{"compound": "bcc Li(100) deposited on cubic Nb3Sn(100), lattice match 4", "method": "r2SCAN+rVV10", "work of separation W_sep [J/m2]": 1.83, "shortest nearest-neighbor distance across the interface [angstrom]": 2.76, "junction contact potential [eV]": -1.19}
{"compound": "trigonal BaZnO2(01-12) deposited on cubic BaSnO3(110)", "method": "r2SCAN+rVV10", "work of separation W_sep [J/m2]": 2.27, "shortest nearest-neighbor distance across the interface [angstrom]": 1.95, "dipole potential step across the interface [eV]": -0.764}
{"compound": "tetragonal Fe2B(101) deposited on rhombohedral RbErS2(10-11)", "method": "r2SCAN+rVV10", "remark": "this method failed a lab check: work of separation", "work of separation W_sep [J/m2]": 0.867}
{"compound": "B20 PdGa(100) deposited on fcc Au(111)", "method": "r2SCAN+rVV10", "work of separation W_sep [J/m2]": 2.14, "shortest nearest-neighbor distance across the interface [angstrom]": 2.47, "junction contact potential [eV]": -0.687}
{"compound": "Fm-3m Xe(100) on Fm-3m CaSe(100)", "method": "r2SCAN+rVV10", "work of separation W_sep [J/m2]": 0.216, "shortest nearest-neighbor distance across the interface [angstrom]": 3.53, "dipole potential step across the interface [eV]": -0.560}
{"compound": "Fm-3m RaF2(111) on F-43m GaAs(111)A, fit 2", "method": "r2SCAN+rVV10", "work of separation W_sep [J/m2]": 0.498, "shortest nearest-neighbor distance across the interface [angstrom]": 1.97, "dipole potential step across the interface [eV]": -0.857}
{"compound": "cubic Ge(111) deposited on hexagonal InGaO3(0001), lattice match 2", "method": "r2SCAN+rVV10", "work of separation W_sep [J/m2]": 1.34, "shortest nearest-neighbor distance across the interface [angstrom]": 1.87, "dipole potential step across the interface [eV]": 0.799}
{"compound": "marcasite-type CuSe2(101) deposited on cubic TiN(100)", "method": "r2SCAN+rVV10", "work of separation W_sep [J/m2]": 1.22, "shortest nearest-neighbor distance across the interface [angstrom]": 2.67, "junction contact potential [eV]": 2.33}